Simulation summary

When structurally amorphous CaSi2 (quenched from the melt, no thermal motion) is calculated with r²SCAN + Kubo-Greenwood on PBEsol geometries (remark: this method missed its lab check on glasses; the cells have too few levels near the Fermi level for a sure extrapolation; the true value may be far higher, owing to localization; such Si-rich glasses come out far too low; functionals differ widely on it; a learned potential made the glass), the residual electrical resistivity is 889 micro-ohm cm. We ran r²SCAN+rVV10 on SiMe2(NMe2)2 adsorbed on bare W(110) (molecular adsorption, coverage 0.88 nm⁻²) (remark: at best metastable, as a reacted form is lower in r2SCAN+rVV10) and found that its deformation energy of the substrate is 0.25 eV, its adsorbate deformation energy is 0.89 eV, its interaction energy between the deformed adsorbate and the deformed surface is -3.07 eV and its ΔE_c,nl on adsorption (nonlocal dispersion term) is -0.99 eV. We ran transition-state theory with Eckart tunneling on PBE0-D3(BJ)//ωB97X-D3(BJ) (ωB97X-V for some structures) on the gas-phase oxidative addition MoCp(CO)(NO) + NH3 → MoH(NH2)Cp(CO)(NO) (remark: the same calculation in ωB97M-V missed its lab check on rates; may be far slower at low pressure; the pair may be trapped as a complex) and found that its log10 of the bimolecular rate constant in cm³/(molecule·s) at 100 °C (high-pressure limit) is -14.0, its log10 of the bimolecular rate constant in cm³/(molecule·s) at 200 °C (high-pressure limit) is -13.9, its log10 of the bimolecular rate constant in cm³/(molecule·s) at 300 °C (high-pressure limit) is -13.8 and its log10 of the bimolecular rate constant in cm³/(molecule·s) at 400 °C (high-pressure limit) is -13.7. When an N atom (bonded to 2 C and Si, and to Mo of the surface) of intact adsorbed SiMe3(NMe2) on bare Mo(110) (coverage 0.89 per nm²) is calculated with r²SCAN ΔSCF on r²SCAN+rVV10 geometries (remark: not checked against measurements; at best metastable, as a reacted form is lower), the N 1s core-electron binding energy shift (ΔCEBE) from N with 2 C and one Si as bonded neighbours in an isolated DMATMS molecule, adsorbate-free work function added is 0.59 eV, the N 1s core-level shift in the initial-state approximation, referenced to N bonded to 2 C and Si in gaseous Me3SiNMe2 and vacuum-aligned by adding the adsorbate-free surface's work function is 3.05 eV and the core-hole screening contribution to the N 1s BE shift with respect to N bonded to 2 C and one Si in the free Me3SiNMe2 molecule, with the pre-adsorption work function added is -2.46 eV. We ran r²SCAN-D4/SMD//B3LYP-D4 on the aqueous cleavage of the Si-H bond of Si(GeH3)(OH)2-H (a cluster model of SiGe) by water (3 further explicit waters, in pure water, associative path) (remark: this method missed its lab check; the change with temperature is unreliable) and found that its log10 of the per-bond transition state theory rate in s⁻¹ at 80 °C in pure H2O is 0.4 and its log10 of the per-bond transition state theory rate in s⁻¹ at 160 °C in pure H2O is 1.0. We ran binary-encounter-Bethe (BEB) theory on Hartree-Fock orbitals with an ωB97M-V threshold on gaseous GaCl2(OtBu) (name: (tert-butoxo)dichlorogallium) (remark: not checked against measurements) and found that its electron-impact TICS at 100 eV is 19.7 Å², its electron-impact TICS at 200 eV is 16.0 Å², its electron-impact TICS at 500 eV is 9.61 Å² and its electron-impact TICS at 1000 eV is 5.92 Å². We ran harmonic transition-state theory on rev-vdW-DF2 on the elementary step SiBr4* + * → SiBr3* + Br* on C54-TiSi2(111) with Si termination (remark: this method missed its lab check on barriers) and found that its decadic logarithm of the forward rate coefficient in s⁻¹ at 200 °C is 9.1, its decadic logarithm of the forward rate coefficient in s⁻¹ at 300 °C is 9.7, its decadic logarithm of the forward rate coefficient in s⁻¹ at 400 °C is 10.2, its log₁₀(k_−1/s⁻¹), reverse step, per site with θ = 1 for each reacting adsorbate, T = 300 °C is -0.4 and its log10 of the reactive sticking coefficient at 300 °C is -3.1. When an interstitial cobalt atom (Co_i) in monoclinic HfO2 (space group P21/c) (charge +3, spin 1, about Ci symmetry, nucleus: O with 4 Hf at 2.15 to 2.27 Å, 2.58 Å from the atom with the most spin, mean of 2 alike) is calculated with HSE06 (remark: the sign means little, as η is near 1), the ¹⁷O quadrupolar coupling constant C_Q is 1.55 MHz and the EFG asymmetry (V_xx − V_yy)/V_zz is 0.98.